Task: estimate the r2SCAN result for a neutral missing O atom (next to 2 Nb) in tetragonal Nb1 O6 Sr2 Ti1 in P4/mmm (supercell of 30 atoms).
Answer: density of states within about 0.4 eV of the Fermi level 0.267 states/eV per atom

Q: What does PBE+D3(BJ) give for a (10-10)-oriented surface of trigonal Al2 B3 Ga1 N3 P3 in P31m (4.8 Å thick layer)?
A: The surface energy is 1.78 J/m².

Task: estimate the LDA result for the neutral Ca self-interstitial in rhombohedral CaCN2 (calcium cyanamide) in R-3m (supercell of 32 atoms).
Answer: calculated widest gap near the Fermi level 1.504 eV and calculated gap between filled and empty levels 0.461 eV

Q: What does RPBE give for a (111)-oriented surface of CaF2-type cobalt disilicide (12.3 Å thick layer)?
A: The work function is 4.92 eV.
When CoSi2 (Fm-3m) is measured, the work function is 4.55 eV (polycrystal).

Task: estimate the PET-OMat-S (machine-learned potential) result for cubic Ag3 Ir1 in Pm-3m.
Answer: energy of mixing from Ir and Ag in the Fm-3m structure 398.3 meV/atom

Q: What does r2SCAN give for a (111)-oriented surface of cubic Cs2 Ge1 I6 in Fm-3m (6.5 Å thick layer) (remark: doubtful: it includes the strain energy of another functional's geometry)?
A: The surface energy is 0.07 J/m².

Task: estimate the PET-OMAD-S+D3(BJ) (machine-learned potential) result for the (100) surface of Ga5As3Sb2 in C2 (9.4 Å film).
Answer: surface energy 1.08 J/m²

Task: estimate the optB86b-vdW result for a neutral P vacancy in rock-salt SnP in Fm-3m (32-atom cell) (remark: doubtful).
Answer: density of states within about 0.4 eV of the Fermi level 0.391 states/eV per atom